Li2SnP6O18 (P1); r2SCAN meta-GGA; average Bader volume per Li atom: 3.4 Å3; average Bader volume per Sn atom: 9.4 Å3; average Bader volume per P atom: 2.9 Å3; average Bader volume per O atom: 17.1 Å3
Sc₄Zr₃TaN₈ (R3̄m, no. 166); r2SCAN meta-GGA; average Sc Bader charge: 1.79 e; average Zr Bader charge: 2.06 e; average Ta Bader charge: 2.11 e; average N Bader charge: -1.93 e
YAl₂Sn₂ (Cmcm, no. 63); r2SCAN meta-GGA; ρλ product along the least favorable axis: 19.2 ×10⁻¹⁶ Ω m²
La2CoSi3 (P6/mmm); r2SCAN meta-GGA; Drude plasma frequency: 1.98 eV; RMS Fermi velocity: 2.49 ×10⁵ m/s; ρ0λ product: 34.4 ×10⁻¹⁶ Ω m²; smallest intraband plasma frequency: 1.92 eV; highest plasma frequency ωp in any direction: 2.11 eV; ρλ product along the best axis: 28.9 ×10⁻¹⁶ Ω m²
Sr₈AsP₃Br₄ (R3̄m, no. 166); r2SCAN+rVV10; mh (∥ ab): 2.5 m_e; c-axis hole mass mh,c: 5.7 m_e
LiBaGdO₃ (Cmcm, no. 63); r2SCAN meta-GGA; C44: 14.9 GPa; C55: 66.1 GPa; C66: 40.4 GPa
BaLaCuS₃ (Pnma, no. 62); r2SCAN + SOC; SOC-induced valence-band spin splitting: 0.00 meV; spin-splitting parameter α of the valence band: 0.00 eV Å; spin splitting ΔCB: 0.00 meV; conduction band spin splitting parameter αc: 0.00 eV Å
W₂Mn₃Co (R3̄m, no. 166); r2SCAN meta-GGA; principal component of the electric field gradient at the tungsten site: -6.85 ×10²¹ V/m²; tungsten electric field gradient (EFG) asymmetry parameter: 0.60; principal component of the electric field gradient at the manganese site: -2.54 ×10²¹ V/m²; manganese electric field gradient (EFG) asymmetry parameter: 0.58; absolute value of the nuclear quadrupole coupling constant of manganese: 20.3 MHz; max. NQR freq. (Mn): 5.76 MHz